Q: What does r2SCAN+rVV10 give for Ti-doped rocksalt Al0.75Sc0.25N with Ti on 18.8% of cation sites and charge-compensating cation vacancies on 6.25% (stress-free, one quasi-random Al24Sc12Ti9N48 cell) (remark: this method missed its lab check)?
A: The energy relative to the wurtzite-type (B4) structure is -25.6 meV per formula unit.

Task: estimate the r2SCAN+rVV10 result for lanthanum-doped Hf0.5Zr0.5O2, antipolar orthorhombic phase (Pbca), 6.25% of cation sites doped, 1.56% of oxygen sites vacant as compensation (clamped to the polar phase's (111) plane at +1% biaxial strain, in its own lowest orientation, one quasi-random Hf15Zr15La2O63 cell).
Answer: effective coordination number of oxygen 3.3 and average bond length lav of O 2.150 Å

Task: estimate the CCSD(T)//ωB97X-D3(BJ) result for dissociative electron ionisation of an isolated HfClBr molecule giving neutral HfCl, Br⁺ and 2 outgoing electrons (remark: not checked against measurements; includes a large, rough spin-orbit shift).
Answer: thermodynamic energy threshold E_thr at 0 K 16.14 eV

Task: estimate the ωB97M-V//ωB97X-D3(BJ) result for the unimolecular gas-phase decomposition of the rearranged TaCl5(C2H4) monocation to TaCl4(C2H4) + Cl⁺ (remark: not checked against measurements).
Answer: energy of dissociation at 0 K 7.02 eV

Task: estimate the vdW-DF2 result for BuPO3H2 adsorbed on bare Ru(0001) (coverage 0.63 per nm², intact).
Answer: d_min(O_ads-Ru_surf) 2.25 Å

Task: estimate the PBEsol (partly with r2SCAN force constants) + T-matrix and Boltzmann transport result for As on Zr's site in monoclinic ZrO2 (P21/c) (charge -1, no free-carrier scattering, averaged over directions) (remark: the same calculation in r2SCAN missed its lab check on dopants that give free carriers; the defect's scattering is probably a little low; the host's anharmonic force constants fit less well than usual).
Answer: concentration of defects at which the phonon thermal conductivity at 300 K falls by 10% 1.2e+20 per cm³

Task: estimate the r2SCAN with half a core hole result for an O atom (neighbours Zn at 2.08 Å (which has 4 O), In at 2.18 Å (6 O), In at 2.19 Å (5 O), In at 2.27 Å (5 O)) in a-InGaZnO4 (low density, 4.75 g/cc) (defect-free, quenched sample 3, 1 eV broadening, energy scale calibrated to ZnO's measured peak) (remark: such values missed their lab check; a learned potential made the glass).
Answer: oxygen K-edge XAS onset (0.25 Mb cross-section threshold) 531.59 eV, center of gravity of the O K-edge absorption from 528 to 548 eV 538.20 eV, E_peak (O K-edge XAS, peak 1 of 3) 533.6 eV, E_peak (O K-edge XAS, 2nd of 3 peaks) 537.4 eV and photon energy at the 3rd of 3 O K-edge absorption maxima 539.2 eV

Q: What does DFT-r2SCAN give for the coincidence interface of tetragonal MoSi2(110) with TiN(001) (matched at 6:12 surface cells, rotated by 1.7°, TiN strained by 2.7% and -3.8%) (remark: not checked against measurements; an idealized interface; the partner is strained, as a thick film wouldn't be)?
A: The work of separation on the MoSi2 side of the interface, with the MoSi2 interfacial layer left behind is 3.23 J/m^2.

Q: What does RPBE give for an isolated In adatom on clean Ta-terminated θ-TaN(0001) (unreacted with the surface) (remark: the same calculation in r2SCAN+rVV10 missed its lab check)?
A: The single-atom adsorption strength relative to the gas-phase atom (higher = more strongly bound) is 2.65 eV.

Q: What does r2SCAN+rVV10 give for one HCl molecule in amorphous SiOCN with 11% H (modelled as Si40O40N18C10H14) (at one cell's bottleneck, in a ring of 7 Si, 2 N and 5 O atoms, centred 1.75 Å from the nearest atom of the undisturbed glass, closest contact H to O 1.84 Å) (remark: the glass is a bond-switching model; for the intact gas, which may also react with the glass)?
A: The hopping distance for the barrier crossing is 7.0 Å, the max. net displacement of a matrix atom in the diffusion jump is 0.3 Å, the saddle-point energy of that single hop relative to its higher-energy endpoint (lower-precision settings) is 3.09 eV and the ETS − E(deeper site) for that single hop at coarser settings is 3.15 eV.

Q: What does r2SCAN-D4//ωB97X-D3(BJ) give for the reaction OsI4(g) + e⁻ → OsI3(g) + I⁻(g) (remark: not checked against measurements)?
A: The thermodynamic energy threshold E_thr at 0 K is -0.70 eV.

Task: estimate the HSE06 on r2SCAN geometries result for an O atom (bonded to 1 In, 1 Ga and 2 Zn; 2.93 Å from the defect) at an O vacancy holding one H (charge +1; as H on metal; the missing O was bonded to 1 In, 2 Ga and 1 Zn; nearest metals Ga at 1.8 Å, Zn at 1.9 Å, In at 2.6 Å, Ga at 2.9 Å and Ga at 3.3 Å) in amorphous mixed oxide of indium, gallium and zinc in the atomic proportions 1:3:6 (remark: such values missed their lab check; a learned potential made the glass; includes a lasting rearrangement of the glass).
Answer: C_Q (e²qQ/h) of ¹⁷O 2.29 MHz

Task: estimate the DFT-PBEsol result for polar orthorhombic (Pca21) Hf0.5Zr0.5O2 with Ba on 6.25% of the cation sites and compensating vacancies on 3.12% of the O sites ((001) film at +2% biaxial strain, one quasi-random Hf15Zr15Ba2O62 cell, single domain, axis 1 the long one and 3 along the polarization as counted from fluorite) (remark: not checked against measurements).
Answer: stiffness coefficient C11 218 GPa, stiffness coefficient C22 284 GPa, stiffness coefficient C33 294 GPa, stiffness coefficient C23 81 GPa, stiffness coefficient C13 62 GPa and stiffness coefficient C12 54 GPa

Task: estimate the B3LYP-D4/C-PCM result for the second intermediate in the aqueous cleavage of the Si-N bond of Si(NH2)3-NHSiH3 (a cluster model of silicon nitride) by water (helped by H2PO4⁻) (3 further explicit waters, etchant at 1 mol/L, associative path; at this point: adduct).
Answer: internuclear distance of the scissile Si–N bond to the leaving group 1.737 Å, silicon–oxygen distance in the new bond 1.729 Å and angle subtended at the central atom by the added group and the leaving group 93 deg

Q: What does ωB97M-V/C-PCM//B3LYP-D4 give for the reaction in which H2O2 in water oxidizes the gallium–arsenic bond of the GaAs model cluster Ga(OH)2(H2O)-AsH2 (2 further explicit waters, etchant at 1 mol/L, multistep oxidation) (remark: this method missed its lab check; the change with temperature is unreliable; B3LYP-D4 and ωB97M-V disagree, so the saddle may be misplaced; probably too high, as this functional overestimates saddles with a long O-O bond; the metal has fewer neighbors than in many solids, so may react far more easily than its film; the metal may hold too few waters; ωB97M-V's barriers on metals are below measured ones)?
A: The log10 of the Eyring rate constant per bond (s⁻¹) at 80 °C and 1 M etchant is -4.0.

Q: What does LDA on r2SCAN+rVV10 geometries give for wurtzite GaN with In replacing Ga at the 180° domain wall on (21-30) (an IDB* with a kink every 2½ cells, whose step moves those kinks, charge 0, one defect per 87 Å² of wall) (remark: not checked against measurements)?
A: The activation energy of the single wall step that crosses the defect, taken in the easier direction is 1.083 eV, the activation energy for the domain wall to step through the defect (harder direction) is 1.088 eV, the maximum cumulative energy rise as the domain wall passes the defect, easier direction is 1.290 eV, the overall DW propagation barrier across the defect site (harder direction) is 1.299 eV and the Eb of the pristine domain wall (same wall area) is 1.146 eV.

Task: estimate the optB88-vdW//rev-vdW-DF2 result for N2H4* → NH2NH* + H* on Cp-precovered Mo(110) (2.3 Cp/nm²) (1.75 nm² cell) (remark: not checked against measurements).
Answer: surface reaction energy ΔE, each adsorbate in its own cell -1.43 eV

Q: What does r2SCAN+rVV10 give for H2O adsorbed on a full inhibitor layer of acetic acid (bound by AcOH + OH* → C2H3O2* + H2O; 5.7 per nm²) on wurtzite CoO(0001) with 5.7 bridging OH per nm² (a model of cobalt's native oxide) (1.40 nm² cell) (remark: this method missed its lab check on layers' densities and losses)?
A: The adsorption energy of the intact molecule, negative when bound is -0.64 eV.

Task: estimate the optB88-vdW//rev-vdW-DF2 result for AlCl3* on W(110) (remark: the same calculation in rev-vdW-DF2 missed its lab check; some starts fell apart, so it may be short-lived).
Answer: adsorption energy (negative values indicate binding) -2.43 eV and formation energy relative to Al(s), HCl(g) and H2(g) -5.71 eV

Q: What does RPBE//rev-vdW-DF2 give for the HfI2 adsorbate on the Si termination of HfSi(210) (axis convention b < c < a) (remark: the same calculation in rev-vdW-DF2 missed its lab check)?
A: The formation energy relative to Hf(s), HI(g) and H2(g) is -3.31 eV.

Task: estimate the DFT-r2SCAN result for Pd on Mg's site in MgO (Fm-3m) (in its lowest form at each charge) (remark: the supercell may bias an open shell's anisotropy; not checked against measurements).
Answer: lowest principal value of the force dipole tensor at defect charge q = -1, Fermi level at the top of the valence band (positive when it dilates the crystal) 8.1 eV, P2 (principal elastic dipole components ordered P1 ≤ P2 ≤ P3, positive = expansive), q = -1, EF = E_VBM 8.1 eV and largest principal value of the elastic dipole tensor in charge state -1 with the Fermi level at the VBM (positive for lattice expansion) 16.4 eV

Q: What does r2SCAN+rVV10 give for the reaction Si-CH3 + HCl → Si-Cl + CH4 of one molecule with one Si-CH3 bond in amorphous hydrogenated silicon carbide (a-SiC:H) containing 42 at.% hydrogen (Si40C44H60 model) (at one 1.88 Å bond picked for a low transition state and as typical, with the attacked Si bonded to 4 C, and the leaving C to 3 H and 1 Si at angles of 106°, 108° and 120° to the bond, with the molecule beside it, before it reacts) (remark: the glass is a bond-switching model)?
A: The distance between the attacked Si and the leaving C is 1.89 Å, the distance from the molecule-derived Cl to the attacked Si site is 3.64 Å, the internuclear distance r from the transferred H to the Cl of the attacking molecule is 1.29 Å and the distance between the leaving C and the transferred H is 2.76 Å.

Q: What does r2SCAN+rVV10 give for methoxo(methyl)bis(methylcyclopentadienyl)hafnium adsorbed on a full inhibitor layer of acetylacetone (enol) (bound by Hacac + OH* → C5H7O2* + H2O; 3.3 per nm²) on amorphous HfO2 with 6.7 OH per nm² (1.19 nm² cell) (remark: one patch of a glass that a learned potential made)?
A: The d(C_mol···H_inh), shortest is 2.63 Å, the height of the precursor Hf atom above the topmost heavy atom of the undisturbed layer is 2.9 Å and the total Bader charge of the adsorbed molecule is 0.00 e.

Q: What does CCSD(T)//ωB97X-D3(BJ) give for the gas-phase dissociative ionization e⁻ + Ir(CO)(CNMe) → Ir(CO)⁺ + CNMe + 2 e⁻ (CNMe: methyl isocyanide) (remark: not checked against measurements)?
A: The thermodynamic energy threshold E_thr at 0 K is 10.96 eV.

Task: estimate the r2SCAN+rVV10 on rescaled rev-vdW-DF2 geometries result for substitutional O at a site 4.6 Å below the Nb(110) surface (O relaxes off the site) (remark: the same calculation in rev-vdW-DF2 missed its lab check on pure metals).
Answer: E_sub (O from H2O(g) − H2(g), Nb to Nb(s)) 0.12 eV

Q: What does r2SCAN+rVV10//rev-vdW-DF2 give for the reaction cyclo[CCCHCHCH]* → CHCHCHCC* on Mo/N-terminated β-Mo2N(001) (remark: the same calculation in rev-vdW-DF2 missed its lab check)?
A: The transition-state energy relative to the adsorbed reactant is 1.32 eV.

Task: estimate the rev-vdW-DF2 result for MoBr2 adsorbed on Si-terminated Mo5Si3(110).
Answer: net adsorbate charge (Bader partitioning of the electron density) -0.61 e, work-function difference between the surface with and without the adsorbate, one adsorbate per 1.01 nm² -0.34 eV and highest harmonic wavenumber of the adsorbate 221 cm-1

Task: estimate the ωB97M-V//ωB97X-D3(BJ) result for gaseous Pt(OH)2 (name: dihydroxoplatinum) (remark: a ground state's spin is unsure).
Answer: spin multiplicity of the ground state 3

Task: estimate the ωB97M(2)//PBE0-D3(BJ) result for the gas-phase reaction Zr(NMe2)3(OiPr) → Zr(NMe2)3(OH) + propene (remark: not checked against measurements).
Answer: heat of reaction at 298 K (ΔH, negative if exothermic) 72.8 kJ/mol

Q: What does PBE0-D3(BJ)/SMD//B3LYP-D4 with no outer waters give for the reaction [Sn(HO2)2(OH)4]²⁻ + H2O2 ⇌ [Sn(HO2)3(OH)3]²⁻ + H2O in aqueous solution (ligand, in any protonation state: peroxide) (remark: not checked against measurements, and ωB97M-V/SMD's mean absolute error on binding constants is 8.1 log units)?
A: The base-10 logarithm of the equilibrium constant at 25 °C is 0.6.

Task: estimate the PBEsol + dilute-defect thermodynamics result for Sc vacancy in Al2Sc (Fd-3m) (remark: the same calculation in r2SCAN missed its lab check on diffusion in compounds).
Answer: effective formation energy at 300 °C in the stoichiometric crystal 2.11 eV, effective formation energy at 300 °C with 0.2 at.% excess Al 1.17 eV and effective formation energy at 300 °C with 0.2 at.% excess Sc 3.06 eV

Task: estimate the transition-state theory on rev-vdW-DF2//r2SCAN+rVV10 result for the etch step (*Ge)(*Si)SiF2 + HF(g) → (*Ge)SiF3 + *SiH (HF breaking the Si-Si back bond; once the site has reacted with 1 HF) on Si0.5Ge0.5(100)-(2×1), with one H on each dimer atom (at the Si that starts bonded to F at 1.60, F at 1.61, Si at 2.35 and Ge at 2.39 Å, whose 2.35 Å bond breaks, 1.22 nm² cell) (remark: r2SCAN+rVV10 missed its lab check on barriers; one random arrangement of the alloy).
Answer: base-10 logarithm of the reaction rate in s⁻¹ per unoccupied site, starting from the gaseous reactant at 1 Torr and 25 °C -15.7, base-10 logarithm of the reaction rate in s⁻¹ per unoccupied site, starting from the gaseous reactant at 1 Torr and 250 °C -7.7, base-10 logarithm of the reaction rate in s⁻¹ per unoccupied site, starting from the gaseous reactant at 1 Torr and 600 °C -3.3, log base 10 of the per-second reaction rate constant of the adsorbed species at 25 °C -10.0 and log base 10 of the per-second reaction rate constant of the adsorbed species at 250 °C -0.5